DFT results

With GGA-PBE, we obtain for hafnium titanium oxide (HfTiO₄) in P2₁, no. 4 (+1% uniaxial deformation along [100], cell otherwise fixed) an average nearest-neighbour interatomic distance of 1.994 angstrom, a minimum distance from Ti to its nearest neighbors of 1.870 angstrom and a d_max from Ti to its first coordination shell of 2.268 angstrom.

Calculations on Al2NP in R3m (+2.4% biaxial strain in the (0001) plane, other dimensions held) with GGA-PBEsol yield an average nearest-neighbour interatomic distance of 2.050 angstrom, a minimum distance from P to its nearest neighbors of 2.277 angstrom and a d_max from P to its first coordination shell of 2.365 angstrom.

With GGA-PBEsol, we obtain for indium gallium aluminum phosphide (InGa₂Al₃P₆) in Pm, no. 6 (biaxially strained by +1.5% in the (010) plane, cell otherwise fixed) an average nearest-neighbour interatomic distance of 2.399 angstrom, a minimum distance from Ga to its nearest neighbors of 2.381 angstrom and a d_max from Ga to its first coordination shell of 2.406 angstrom.

Calculations on Li2VNbO6 in Amm2 (on the lattice of Li2TaNbO6) with GGA-PBEsol yield an average nearest-neighbour interatomic distance of 1.838 angstrom and an average distance from the V site to its 5 nearest neighbors of 1.838 angstrom.

With GGA-PBE, we obtain for CuIn intermetallic in Pm3̄m, no. 221 (cell parameters taken from AgIn) an average nearest-neighbour interatomic distance of 3.046 angstrom and an average distance from the Cu site to its 8 nearest neighbors of 3.046 angstrom.

Calculations on nickel indium arsenide (Ni₆InAs) in P4/mmm, no. 123 (biaxially strained by -1.5% in the (001) plane, cell otherwise fixed) with GGA-PBE yield an average nearest-neighbour interatomic distance of 2.509 angstrom, a minimum distance from In to its nearest neighbors of 2.557 angstrom and a d_max from In to its first coordination shell of 2.650 angstrom.

Calculations on a two-dimensional (2D) nanosheet of zirconium tin sulfide (ZrSnS₄) with GGA-PBE yield an average nearest-neighbour interatomic distance of 2.569 angstrom, a thickness between the outermost atoms of 2.929 angstrom, a cell parameter a of 3.674 angstrom, a cell length b of 6.468 angstrom and an average distance from the Zr site to its 6 nearest neighbors of 2.587 angstrom.

Calculations on Pb₂GeSiO₈ in Pm, no. 6 (cell parameters taken from Sn₂GeSiO₈) with GGA-PBEsol yield an average nearest-neighbour interatomic distance of 1.896 angstrom and an average distance from the Pb site to its 6 nearest neighbors of 2.095 angstrom.

With r2SCAN meta-GGA, we obtain for NaAsNBr in R3m, no. 160 (cell parameters taken from NaAsNCl) an average nearest-neighbour interatomic distance of 2.369 angstrom and an average distance from the Br site to its 6 nearest neighbors of 2.840 angstrom.

With GGA-PBE, we obtain for RuVO4 in Cmmm (on the lattice of RuNbO4) an average nearest-neighbour interatomic distance of 1.999 angstrom and an average distance from the V site to its 6 nearest neighbors of 1.990 angstrom.

Calculations on NaAg4Sb2 in R-3m (+3% uniaxial strain along [1-100], other dimensions held) with GGA-PBEsol yield an average nearest-neighbour interatomic distance of 2.877 angstrom, a minimum distance from Ag to its nearest neighbors of 2.792 angstrom and a d_max from Ag to its first coordination shell of 3.506 angstrom.

With GGA-PBEsol, we obtain for MnB₂VO₆ in R3̄, no. 148 ([112̄0]–[11̄00] shear strain: +1.12%) an average nearest-neighbour interatomic distance of 1.510 angstrom, a minimum distance from B to its nearest neighbors of 1.382 angstrom and a d_max from B to its first coordination shell of 1.384 angstrom.

With DFT-LDA, we obtain for SbBiO₄ in Cmcm, no. 63 (remark: doubtful) an average nearest-neighbour interatomic distance of 2.016 angstrom, a cell length b of 14.92 angstrom and an average distance from the Sb site to its 6 nearest neighbors of 1.967 angstrom.

With GGA-PBE, we obtain for PtAl₂ intermetallic in Fm3̄m, no. 225 (cell parameters taken from PtIn₂) an average nearest-neighbour interatomic distance of 2.797 angstrom and an average distance from the Al site to its 4 nearest neighbors of 2.797 angstrom.

With GGA-PBE, we obtain for yttrium scandium aluminum oxide (YScAl₂O₆) in P3̄m1, no. 164 (biaxially strained by +1% in the (101̄0) plane, cell otherwise fixed) an average nearest-neighbour interatomic distance of 1.950 angstrom, a minimum distance from Al to its nearest neighbors of 1.862 angstrom and a d_max from Al to its first coordination shell of 1.952 angstrom.

With GGA-PBE, we obtain for a two-dimensional (2D) nanosheet of gadolinium lanthanum bromide (GdLaBr₆) an average nearest-neighbour interatomic distance of 2.863 angstrom, a thickness between the outermost atoms of 3.294 angstrom, a cell parameter a of 7.585 angstrom and an average distance from the La site to its 6 nearest neighbors of 2.961 angstrom.